DFT results

Crystal & Space group & System & Functional & Remark & Result \\
\hline
the gas-phase dissociative electron attachment e⁻ + SbOF3 → SbOF2 + F⁻ & - & - & ωB97M-V//ωB97X-D3(BJ) & not checked against measurements; unsure, as CCSD(T) disagrees & 0 K thermochemical threshold energy 0.20 eV \\
amorphous ternary oxide containing gallium and zinc in a mole ratio of 1 to 1 & - & Ga atom (neighbours O at 1.83, 1.84 and 1.91 Å; H at 1.73 Å; nearest metal Zn at 2.76 Å; 1.73 Å from the defect) at an O vacancy holding one H (charge 0; as H on metal; the missing O was bonded to 2 Ga and 1 Zn; nearest metals Ga at 1.8 Å, Ga at 2.0 Å, Zn at 2.4 Å, Ga at 3.6 Å and Ga at 3.7 Å) & r2SCAN & not checked against measurements; a learned potential made the glass; this method's Ga and In couplings were 30 to 70% too small in two measured radicals; the isotropic part lacks core polarization; this form is never the stable one in HSE06 & isotropic hyperfine coupling a$_{iso}$ of gallium-69 121 MHz; smallest-magnitude principal component of the ⁶⁹Ga HFC tensor 97.0 MHz; ⁶⁹Ga hyperfine principal value (intermediate in magnitude) 100 MHz; largest-magnitude principal value of the ⁶⁹Ga hyperfine tensor 166 MHz \\
H_i in a-InGaZnO$_{4}$ (quench rate 270 K/ps) & - & defect charge -1, H bridging Zn and In at 1.73 and 1.87 Å respectively, H to nearest O 2.46 Å & r2SCAN & a learned potential made the glass; this method's wavenumbers just missed their lab check & ω$_{max}$ of H (harmonic) 1567 1/cm; Bader charge on H -0.47 e \\
Co(CH2CHCH2)(CO)2 adsorbed on Co(0001) & - & - & rev-vdW-DF2 & this method missed its lab check & formation energy (reference phases: Co(s), CH$_{4}$(g), H$_{2}$O(g), H$_{2}$(g)) 4.92 eV \\
bare wurtzite ZnO(10-10) & - & top Zn atom (originally bonded to 3 O) carrying 2 acnac (the surface has 2 H on its O atoms; acnac = 4-iminopent-2-en-2-olate), 1.34 nm² cell & r2SCAN+rVV10 & a state may be metastable; crowded by its periodic images & net Bader charge on the Zn atom 1.31 e; Q$_{Bader}$(ligands, total) -1.17 e; Zn atom outward displacement 2.18 angstrom; smallest bond length linking the zinc atom to the surface 1.96 angstrom; CN of Zn to the surface (remaining bonds, excluding ligands) 1 \\
In-Ga-Zn oxide (amorphous, 2:1:3 metal atomic ratio) & - & Zn atom (neighbours O at 1.92, 2.09 and 2.13 Å; H at 1.54 Å; nearest metal Zn at 3.04 Å; 1.54 Å from the defect) at an O vacancy holding one H (charge -1; as H on metal; the missing O was bonded to 1 In, 2 Ga and 1 Zn; nearest metals Ga at 1.3 Å, In at 1.7 Å, Zn at 2.7 Å, Ga at 3.1 Å and Zn at 3.3 Å) & r2SCAN ΔSCF & not checked against measurements; a learned potential made the glass; metals trap two of the electrons, and in HSE06 such forms are almost never as stable as charge +1; without the cell's charged background, about 0.2 eV higher per unit of positive charge & XPS chemical shift ΔE$_{b}$ of the Zn 2p level relative to its mean in the defect-free film -0.06 eV \\
dissociation of adsorbed HN(CH$_{3}$)$_{2}$ into adsorbed N(CH$_{3}$)$_{2}$ and an adsorbed H atom on Si-terminated IrSi(011) (axes b < a < c) & - & - & RPBE//rev-vdW-DF2 & not checked against measurements & reaction energy for separately adsorbed reactants and products 0.18 eV \\
4H-carborundum & #186 & Cu incorporated on the Si sublattice (CuSi), 4H structure, hexagonal Si lattice site, charge-neutral, spin moment 3 μ$_{B}$ per defect, 1×10²⁰ defects per cm³ & HSE06 (partly with r2SCAN force constants) + T-matrix and Boltzmann transport & the same calculation in r2SCAN missed its lab check; leaves out scattering by the defect's spin or reorientation; from a small supercell, whose images affect the defect strongly & mean inverse phonon lifetime at 2 THz from the defect mass difference alone 0.13 ns⁻¹; mean inverse phonon lifetime at 3 THz from the defect mass difference alone 0.76 ns⁻¹; mean inverse phonon lifetime at 4 THz from the defect mass difference alone 3.2 ns⁻¹; mean inverse phonon lifetime at 6 THz from the defect mass difference alone 47 ns⁻¹; mean inverse phonon lifetime at 8 THz from the defect mass difference alone 120 ns⁻¹; mean inverse phonon lifetime at 12 THz from the defect mass difference alone 52 ns⁻¹ \\
amorphous ternary oxide containing indium and gallium in a mole ratio of 1 to 1 & - & Ga atom (bonded to 5 O at 1.81 to 2.11 Å), pristine, quenched model 4 & HSE06 on r2SCAN geometries & such values missed their lab check; a learned potential made the glass & NQCC C_Q for Ga-71 -19.7 MHz \\
hexagonal elemental ruthenium (Ru) & #194 & substrate-free layer, 1.22 nm thick, parallel to the (11-20) plane, thickness 9 ML, temperature 300 K, current direction [1-100] & RPBE on rescaled r2SCAN geometries & not checked against measurements; functionals differ widely on its moments & width-normalized ballistic conductance 11.9 G₀/nm; G$_{ballistic}$/A 0.749 ×10¹⁵ S/m²; ratio of ballistic conductance per cross-sectional area to that of the bulk 0.542; conductivity normalised by its bulk value at the same constant τ 0.222; majority-spin fraction of the ballistic conductance 50 % \\
N$_{2}$ on pristine freestanding graphene & - & molecularly adsorbed at 0.77 per nm² & r2SCAN+rVV10 & - & shortest nonbonded N···C distance between adsorbate N and surface C 3.35 angstrom; maximum adsorption-induced N–N bond length change 0.001 angstrom \\
AlCl3 adsorbed on bare Ge(111), with adatoms and rest atoms (2×2) & - & coverage 0.60 per nm², intact & r2SCAN+rVV10 & this method missed its lab check; counts from the monomer, though the vapour can be largely dimers & energy of adsorption, negative when adsorption is favorable -1.65 eV \\
Ga$_{2}$O$_{3}$ (amorphous) & - & O atom (bonded to 3 Ga at 1.84 to 2.03 Å) (the higher in coupling of 2 such), pristine, quenched model 1 & r2SCAN with semicore states & such values missed their lab check; a learned potential made the glass & ¹⁷O quadrupolar coupling constant C_Q 6.57 MHz \\
gas-phase reaction Sn(thd)2 → Sn(thd) + thd & - & thd: 2,2,6,6-tetramethyl-3,5-heptanedionato & ωB97M-V//PBE0-D3(BJ) & not checked against measurements & BDE at 298 K 374.2 kJ mol⁻¹; reaction free energy at 298 K and 1 bar 305 kJ mol⁻¹; reaction free energy at 500 K and 1 bar 256 kJ mol⁻¹; reaction free energy at 700 K and 1 bar 207 kJ mol⁻¹ \\
α-quartz SiO$_{2}$(0001) with 9.7 OH per nm², all in geminal Si(OH)2 pairs & - & etch step (*O)2SiF2 + HF(g) → (*O)SiF3 + *OH (HF breaking the Si-O back bond), lateral cell area of 1.44 nm² & rev-vdW-DF2//r2SCAN+rVV10 & r2SCAN+rVV10 missed its lab check on barriers; a higher saddle may lie on the way & E(TS) − E(adsorbed state) 1.45 eV; E$_{TS}$ relative to the separated reactants 0.84 eV; transition-state energy relative to the final state, E$_{TS}$ − E$_{FS}$ 0.88 eV \\
In-Ga-Zn oxide (amorphous, 1:4:1 metal atomic ratio) & - & O vacancy (charge +1; the missing O was bonded to 3 Ga and 1 Zn; nearest metals Ga at 1.7 Å, Ga at 2.0 Å, Ga at 2.4 Å, Zn at 2.6 Å and Ga at 3.6 Å) & LAK on r2SCAN geometries & not checked against measurements; a learned potential made the glass; this form is never the stable one in HSE06 & root-mean-square width of the entire electron spin resonance spectrum arising from indium, gallium and hydrogen hyperfine interactions 74.9 mT; square root of the second central moment of the full EPR spectrum due to In, Ga and H hyperfine interactions without the nucleus contributing most 20.1 mT; spin delocalization (participation ratio, fraction of the ~170-atom cell) 0.040 \\
In-Ga-Zn oxide (amorphous, 2:2:1 metal atomic ratio) & - & In atom (neighbours O at 2.11, 2.12, 2.14, 2.17 and 2.18 Å; nearest metal Zn at 3.13 Å; 3.02 Å from the defect) at interstitial H (charge +1; as a hydroxyl; nearest metals In at 2.5 Å, In at 2.7 Å, In at 2.7 Å, In at 2.7 Å and Zn at 2.7 Å) & LAK on r2SCAN geometries & such values missed their lab check, which had only other elements; a learned potential made the glass; includes a lasting rearrangement of the glass & C_Q(¹¹⁵In) 255 MHz; quadrupolar asymmetry parameter η$_{Q}$ 0.57 \\
tetragonal copper dialuminide (CuAl$_{2}$) & #140 & off-center substitutional Hf at the Cu site & r2SCAN & not checked against measurements; a host atom left its site as it relaxed; may depend on the cell's size & defect formation energy relative to the lowest-energy Hf site at the Cu-rich limit where a native defect becomes spontaneous 2.89 eV; defect formation energy relative to the lowest-energy Hf site at the Al-rich limit where a native defect becomes spontaneous 1.56 eV; relative formation energy of Hf (most stable site = 0) at chemical potentials midway between the two limits 2.22 eV \\
surface step HI* + O* → OH* + I* over Al/Co-terminated CoAl(110) & - & - & harmonic transition-state theory on RPBE//rev-vdW-DF2 & no saddle was found on the path & log₁₀(k$_{1}$/s⁻¹), forward step, per site with θ = 1 for each adsorbed reactant, T = 200 °C 11.8; log₁₀(k$_{1}$/s⁻¹), forward step, per site with θ = 1 for each adsorbed reactant, T = 300 °C 12.2; log₁₀(k$_{1}$/s⁻¹), forward step, per site with θ = 1 for each adsorbed reactant, T = 400 °C 12.4; log10 k$_{b}$ (s⁻¹ per site, unit coverages) at 300 °C 0.4 \\
reaction NH$_{3}$* + Cl* → NH$_{2}$* + HCl* on Mo(110) precovered with 5.3 Cl per nm² & - & simulation cell of 1.12 nm² in the surface plane & r2SCAN+rVV10//rev-vdW-DF2 & the same calculation in rev-vdW-DF2 missed its lab check on clean surfaces' barriers; the clean surface's value is doubtful & transition-state destabilisation relative to the clean surface, both energies referenced to the gas (positive = less stable) 0.59 eV \\
adsorbed titanium cluster of 6 atoms on clean GaN(10-10) & - & lowest-energy non-flat-lying structure & r2SCAN+rVV10 & - & shortest Ti-Ti distance in the cluster 2.65 angstrom; d$_{min}$ to surface N 1.84 angstrom; q$_{B}$(cluster) 4.86 e; net spin magnetization of the cluster by Hirshfeld partitioning 5.6 Bohr magnetons; binding energy of the cluster to the surface, relative to the free cluster in the same frozen geometry (positive if bound) 17.24 eV \\
P21/c HfO$_{2}$ with 3.12% of the cations replaced by Ba, charge-balanced by O vacancies at 1.56% site concentration & - & epitaxial constraint: polar phase (001), biaxial strain +3%, orientation of lowest energy for this phase, 1 SQS, Hf$_{31}$BaO$_{63}$ & PBEsol & not checked against measurements & min(a$_{pc}$, b$_{pc}$, c$_{pc}$) 5.089 angstrom; intermediate-length cell edge in the pseudocubic setting 5.171 angstrom; largest pseudocubic lattice parameter 5.406 angstrom \\
an O vacancy holding one H in amorphous In2O3 & - & Fermi level at the conduction band minimum, against ½O2 and ½H2 & HSE06 & a learned potential made the glass; not checked against measurements & σ(E$_{f}$) over sites, q = +1 0.32 eV \\
[In(C$_{4}$H$_{4}$O$_{6}$)(OH)(H$_{2}$O)$_{2}$](aq) & - & distorted octahedral, singlet, ligand bound by 1 alcohol OH and 2 carboxyl O, protonated at alcohol O and coordinated alcohol O; ligand, in any protonation state: L-tartrate & ωB97M-V/SMD//B3LYP-D4 with no outer waters & - & net atomic charge of indium from intrinsic atomic orbitals 1.60 e; intrinsic atomic orbital charge on the L-tartrate ligand -1.33 e; IAO group charge averaged over the water ligands 0.17 e; sum of IAO atomic charges over the OH ligand -0.61 e; most positive H atomic charge (IAO) 0.441 e \\
Ne–Mn pair (neutral atoms, isolated) & - & unrestricted formalism, lowest electronic state obtained & scalar-relativistic r2SCAN & - & net number of unpaired electrons at 0.4 Å 1; net number of unpaired electrons at 0.45 Å 3; net number of unpaired electrons at 0.5 Å 3; net number of unpaired electrons at 0.6 Å 3; net number of unpaired electrons at 0.7 Å 3; net number of unpaired electrons at 0.8 Å 3 \\
elemental silicon (Si) & - & N–N complex (N$_\text{Si}$–N$_\text{i}$), charge 0, C2 symmetry, local vibrational mode: the highest of 4, shared by the defect's N and N & HSE06 at r2SCAN's lattice & - & harmonic frequency calculated in the 64-atom host supercell with one k-point 806 1/cm \\
aqueous cleavage of the Si-O bond of Si(OH)2-O in the ring Si(OH)2O(Si(OH)2O)3 (a cluster model of SiO2) by HF & - & associative pathway, 3 additional explicit waters, etchant concentration 1 mol/L & ωB97M-V/SMD//B3LYP-D4 & this method missed its lab check & largest free energy barrier at 25 °C measured from the reactants or any preceding minimum 53.1 kJ mol⁻¹; common logarithm of the transition-state theory (TST) rate per bond per second in 1 molar etchant at 25 °C 3.5; Eyring log(k$_{2}$/M⁻¹ s⁻¹) per bond at 25 °C and infinite dilution 3.5 \\
ferroelectric orthorhombic hafnium dioxide & - & N incorporated on the O sublattice (NO), charge +2, spin 1/2, on the O site with 3 Hf at a mean 2.10 Å, about C1 symmetry, nucleus: O with 3 Hf at 2.05 to 2.14 Å, 2.54 Å from the atom with the most spin & DD-PBE0 on HSE06 geometries & the electron may be partly the host's own & ¹⁷O isotropic hyperfine coupling constant -10.2 MHz; electron–nuclear dipolar coupling constant T for ¹⁷O (A∥ = A$_{iso}$ + 2T) -6.05 MHz; nuclear quadrupole coupling constant of ¹⁷O 1.79 MHz; net unpaired spin inside the atomic Voronoi polyhedron 0.035 electrons \\
SiClI$_{2}$* → SiI$_{2}$* + Cl* on the Si-terminated Mo$_{3}$Si(110) surface & - & - & RPBE//rev-vdW-DF2 & - & reaction barrier measured from the adsorbed reactant 0.62 eV \\
(302)[010] symmetrical tilt grain boundary in TiO$_{2}$ with the rutile structure & - & - & r2SCAN & not checked against measurements; may depend on the cell's size; a lower structure may exist; the boundary is a wide layer & GB energy 1.169 J m-2; excess volume normalized by grain boundary area 0.59 angstrom \\
elementary step (CH$_{3}$)$_{3}$CNH* + * → (CH$_{3}$)$_{3}$CN* + H* on tetragonal MoSi$_{2}$(112) with Si termination & - & - & RPBE//rev-vdW-DF2 & - & reaction barrier measured from the adsorbed reactant 1.88 eV \\
cubic Sc2O3 & Ia-3 & Ti on Sc's site, on the 8a site with 6 O neighbours at a mean 2.12 Å & HSE06 & this method missed its lab check on levels & luminescence band width at room temperature for capture of a hole by the defect with charge 0 0.73 eV \\